Calculated properties

r²SCAN+rVV10 run on β-phase Si3N4(0001) surface carrying 6.0 fluorine atoms and 6.0 NH groups per nm² on which 2.0 nitrogen atoms per nm² have then been exchanged for 3 F apiece, 1.50 nm² slab cell (remark: a rebuilt layer, which a real surface needn't reach) finished: surface-modification-induced change in vacuum level relative to the electrostatic potential at the slab center = 0.56 eV
RPBE//r²SCAN+rVV10 run on clean rutile TiO2(110) surface after O → 2 F exchange at 3.5 O sites per nm², 1.15 nm² slab cell (remark: sensitive to the slab's thickness) finished: surface-modification-induced change in vacuum level relative to the electrostatic potential at the slab center = 1.18 eV
rev-vdW-DF2//r²SCAN+rVV10 run on hydroxylated α-Al2O3(0001) with 15.3 bridge-bonded OH per nm², after HCl adsorption of 1.5 per nm², 1.37 nm² slab cell finished: surface-modification-induced change in vacuum level relative to the electrostatic potential at the slab center = 1.86 eV
RPBE//r²SCAN+rVV10 run on HF/β-Ga2O3(010) (reconstructed, initially bare, HF coverage 5.1 nm⁻²), 1.37 nm² slab cell (remark: a rebuilt layer, which a real surface needn't reach) finished: surface-modification-induced change in vacuum level relative to the electrostatic potential at the slab center = -0.06 eV
HSE06//r²SCAN+rVV10 run on monoclinic HfO2 (-111), hydroxylated to 2.3 terminal and 2.3 bridging OH per nm², with 1.5 HF adsorbed per nm², 1.31 nm² slab cell finished: surface-modification-induced change in vacuum level relative to the electrostatic potential at the slab center = -0.26 eV
r²SCAN+rVV10 run on Si0.5Ge0.5(100)-(2×1) with one H on each dimer atom, after exchanging 3.3 H per nm² for Br, 1.23 nm² slab cell (remark: one random arrangement of the alloy; this method missed its lab check on level shifts) finished: surface-modification-induced change in vacuum level relative to the electrostatic potential at the slab center = 0.59 eV
RPBE//r²SCAN+rVV10 run on pristine monoclinic ZrO2(-111) slab after adding 10.5 HCl per nm² as adsorbate, 1.33 nm² slab cell (remark: a rebuilt layer, which a real surface needn't reach) finished: surface-modification-induced change in vacuum level relative to the electrostatic potential at the slab center = 0.63 eV
r²SCAN+rVV10 run on monolayer MoS2 with 11.5 S atoms per nm² each replaced by 2 O, 1.40 nm² slab cell (remark: a rebuilt layer, which a real surface needn't reach) finished: surface-modification-induced change in vacuum level relative to the electrostatic potential at the slab center = 0.56 eV
RPBE//r²SCAN+rVV10 run on initially bare amorphous InGaZnO4, after replacing 3.4 O per nm² by 2 Cl each, 1.16 nm² cell (remark: a rebuilt layer, which a real surface needn't reach; one patch of a glass that a learned potential made) finished: surface-modification-induced change in vacuum level relative to the electrostatic potential at the slab center = 0.51 eV
RPBE//r²SCAN+rVV10 run on rearranged form of α-cristobalite SiO2(101) with NH2, after replacing 3.7 NH2 per nm² by Cl, 1.63 nm² slab cell (remark: the surface is metastable, as it has a lower form) finished: surface-modification-induced change in vacuum level relative to the electrostatic potential at the slab center = 1.68 eV
RPBE//r²SCAN+rVV10 run on AlN(10-10), initially unterminated, after 4.3 N/nm² were exchanged for 3 F each, 0.93 nm² slab cell (remark: a rebuilt layer, which a real surface needn't reach) finished: surface-modification-induced change in vacuum level relative to the electrostatic potential at the slab center = 2.11 eV
RPBE//r²SCAN+rVV10 run on a rearranged form of hydroxylated hexagonal La2O3(0001), with OH, after adsorbing 3.3 HF per nm², 1.20 nm² cell (remark: a rebuilt layer, which a real surface needn't reach) finished: surface-modification-induced change in vacuum level relative to the electrostatic potential at the slab center = 0.38 eV
r²SCAN+rVV10 run on GaN(0001), with OH on three in four of the top Ga atoms and H2O on the rest, after adsorbing 7.6 HCl per nm², 1.05 nm² cell (remark: a rebuilt layer, which a real surface needn't reach; the polar slab has an unscreened field; the starting surface has a lower form) finished: surface-modification-induced change in vacuum level relative to the electrostatic potential at the slab center = 1.38 eV
HSE06//r²SCAN+rVV10 run on fluorinated wurtzite ZnO(0001) surface with 5.6 bridging F atoms per nm², following uptake of 5.5 HF molecules per nm², 1.08 nm² slab cell (remark: a rebuilt layer, which a real surface needn't reach; the polar slab has an unscreened field) finished: surface-modification-induced change in vacuum level relative to the electrostatic potential at the slab center = -0.88 eV
r²SCAN+rVV10 run on (2×1)-reconstructed Si(100) with OH/H-capped dimers (one of each per dimer, every OH on the same side of the row) after OH→F exchange of 0.8 per nm², 1.18 nm² slab cell (remark: this method missed its lab check on level shifts) finished: surface-modification-induced change in vacuum level relative to the electrostatic potential at the slab center = 0.24 eV
r²SCAN+rVV10 run on 4H-SiC(0001), with one H on each top Si atom, after adsorbing 6.1 O per nm², 0.98 nm² slab cell (remark: a rebuilt layer, which a real surface needn't reach; on the hexagonally stacked one of this polytype's two terraces; this coverage is unstable against its neighbours, or a lower structure was missed; this method missed its lab check on level shifts) finished: surface-modification-induced change in vacuum level relative to the electrostatic potential at the slab center = -2.08 eV